Simulation summary

compound, space group, case, method, remark, result
GeO8Si2Sn, Pmmm, under biaxial strain of +1% in the (001) plane, rigid-ion Morse (force field), -, "energy relative to the unstrained cell 3.769 meV/atom; mean in-plane stress, positive in tension 6.242 GPa"
GeSi2Sn, Pmm2, under biaxial strain of +2% in the (001) plane, PBE, -, "energy relative to the unstrained cell 6.944 meV/atom; mean in-plane stress, positive in tension 2.173 GPa"
Ga3In5N8, P-4, "+1% equibiaxial strain in (001), other strain components zero", PBE, -, "energy relative to the unstrained cell 2.444 meV/atom; mean in-plane stress, positive in tension 2.829 GPa"
SrCuZnGe2, I-4m2, -0.75% biaxial strain in the (001) plane, PET-MAD-S 1.6 (machine-learned potential), -, "energy relative to the unstrained cell 0.929 meV/atom; mean in-plane stress, positive in tension -1.026 GPa"
MgO2Zn, P-4m2, under biaxial strain of +2% in the (001) plane, PBE, -, "energy relative to the unstrained cell 2.872 meV/atom; mean in-plane stress, positive in tension 1.812 GPa"
CMgNi3, Pm-3m, under biaxial strain of -0.8% in the (001) plane, SevenNet-0 (machine-learned potential), -, "energy relative to the unstrained cell 0.833 meV/atom; mean in-plane stress, positive in tension -1.515 GPa"
CuZr, Cmcm, "+3% equibiaxial strain in (100), other strain components zero", EAM (force field), doubtful: it relaxed to a cell whose proportions differ from the given one's by over 8%, "energy relative to the unstrained cell 25.29 meV/atom; mean in-plane stress, positive in tension 7.261 GPa"
Ge3Si3N8, R3, +1.6% biaxial strain in the (0001) plane, PET-MAD-S 1.6 (machine-learned potential), -, "energy relative to the unstrained cell 9.241 meV/atom; mean in-plane stress, positive in tension 8.639 GPa"
Pb3S5Sn2, C2/m, "[100], [010] shear strain component = +1.12%", r2SCAN, -, energy relative to the unstrained cell -4.666 meV/atom; shear stress 0.196 GPa
Al2As7B3Ga2, I-4m2, "+2.4% [100] uniaxial strain, lateral dimensions fixed", PET-MAD-S 1.6 (machine-learned potential), -, "energy relative to the unstrained cell 5.558 meV/atom; uniaxial stress, positive in tension 3.859 GPa"
gamma-N4Si3, -, under biaxial strain of +0.5% in the (001) plane, GFN1-xTB (tight binding), -, "energy relative to the unstrained cell 0.720 meV/atom; mean in-plane stress, positive in tension 2.540 GPa"
Zn3S2Se, Imm2, "-3% biaxial strain in the (010) plane, other dimensions held", Stillinger-Weber (force field), -, "energy relative to the unstrained cell 23.44 meV/atom; mean in-plane stress, positive in tension -6.711 GPa"
S7SeSn4, Cm, uniaxial strain ε = -2% along [001], PBE+D3(BJ), -, "energy relative to the unstrained cell 3.310 meV/atom; uniaxial stress, positive in tension -2.285 GPa"
Ge2InSbTe5, Cm, +4.5% biaxial strain in the (100) plane, SevenNet-0 (machine-learned potential), -, "energy relative to the unstrained cell 20.90 meV/atom; mean in-plane stress, positive in tension 2.062 GPa"
Gd2O2Se, P-3m1, "-3.6% uniaxial strain along [0001], other dimensions held", MACE-MPA-0 (machine-learned potential), -, "energy relative to the unstrained cell 14.26 meV/atom; uniaxial stress, positive in tension -7.148 GPa"
N-phase NaNbO3, -, uniaxial strain ε = +1.5% along [0001], vdW-DF2, -, "energy relative to the unstrained cell 1.205 meV/atom; uniaxial stress, positive in tension 2.017 GPa"
quartz (O2Si), P3221, "+3% equibiaxial strain in (0001), other strain components zero", PBE, -, energy relative to the unstrained cell 4.861 meV/atom
Ti2C, Fd-3m, +0.8% biaxial strain in the (110) plane, PET-MAD-S 1.6 (machine-learned potential), -, "energy relative to the unstrained cell 1.746 meV/atom; mean in-plane stress, positive in tension 2.381 GPa"
Mo4Se5Te3, P3m1, "+3.6% biaxial strain in the (0001) plane, other dimensions held", PBE+D3(BJ), -, "energy relative to the unstrained cell 31.04 meV/atom; mean in-plane stress, positive in tension 6.258 GPa"
LiMgPt4, P-6, under biaxial strain of +3.6% in the (0001) plane, MACE-MPA-0 (machine-learned potential), -, "energy relative to the unstrained cell 31.54 meV/atom; mean in-plane stress, positive in tension 8.286 GPa"
Zn3V2O8, Cmce, +2.4% biaxial strain in the (100) plane, PBE, -, "energy relative to the unstrained cell 7.681 meV/atom; mean in-plane stress, positive in tension 4.583 GPa"
GeNi4O8Si, F-43m, "-4.5% equibiaxial strain in (001), other strain components zero", rigid-ion Morse (force field), -, "energy relative to the unstrained cell 64.00 meV/atom; mean in-plane stress, positive in tension -26.28 GPa"
O6Si2SnZn, C2/c, under biaxial strain of +0.75% in the (100) plane, PBEsol, -, "energy relative to the unstrained cell 0.448 meV/atom; mean in-plane stress, positive in tension 0.841 GPa"
Pb4SnTe5, C2/m, under biaxial strain of +0.5% in the (100) plane, PBEsol, -, "energy relative to the unstrained cell 0.336 meV/atom; mean in-plane stress, positive in tension 0.348 GPa"
O3SnSr, P4/mbm, under biaxial strain of +0.8% in the (001) plane, MACE-MPA-0 (machine-learned potential), -, "energy relative to the unstrained cell 1.340 meV/atom; mean in-plane stress, positive in tension 1.937 GPa"
O5TiW, Pmn21, "+1% equibiaxial strain in (001), other strain components zero", MACE-MPA-0 (machine-learned potential), -, "energy relative to the unstrained cell 2.875 meV/atom; mean in-plane stress, positive in tension 3.211 GPa"
Ge2Pb2ScTa, C2, under biaxial strain of +3% in the (100) plane, CHGNet 0.3.0 (machine-learned potential), -, "energy relative to the unstrained cell 11.70 meV/atom; mean in-plane stress, positive in tension 2.621 GPa"
CoMoSi, Amm2, uniaxial strain ε = +1.5% along [001], PET-OMAD-S (machine-learned potential), -, "energy relative to the unstrained cell 3.023 meV/atom; uniaxial stress, positive in tension 5.246 GPa"
MoO4W, Cmmm, uniaxial strain ε = +1.5% along [010], PBEsol, doubtful: it includes the strain energy of another functional's geometry, energy relative to the unstrained cell 10.08 meV/atom
BaGaGeH, P3m1, "+4.5% equibiaxial strain in (11-20), other strain components zero", PBE, -, "energy relative to the unstrained cell 24.48 meV/atom; mean in-plane stress, positive in tension 3.678 GPa"
zinc-blende InSb, F-43m, uniaxial strain ε = -0.5% along [111], r2SCAN, -, "energy relative to the unstrained cell 0.169 meV/atom; uniaxial stress, positive in tension -0.326 GPa"
CoAgCu, P3m1, -3% biaxial strain in the (0001) plane, EAM (force field), -, "energy relative to the unstrained cell 19.24 meV/atom; mean in-plane stress, positive in tension -8.014 GPa"